First-principles data

With HSE06 on r²SCAN geometries, we obtain for an O atom (neighbours Zn at 2.02 Å (which has 4 O), Zn at 2.04 Å (5 O), In at 2.09 Å (5 O), In at 2.25 Å (6 O); 3.93 Å from the defect) at interstitial H (charge -1; as H on metal; nearest metals In at 1.8 Å, Ga at 2.3 Å, Ga at 2.7 Å, Zn at 2.8 Å and Zn at 3.0 Å) in In-Ga-Zn oxide (amorphous, 4:2:3 metal atomic ratio) (remark: such values missed their lab check; a learned potential made the glass; usually not the lowest form at this charge) a quadrupole coupling C_Q of ¹⁷O of -3.47 MHz and a field-gradient asymmetry η of 0.38.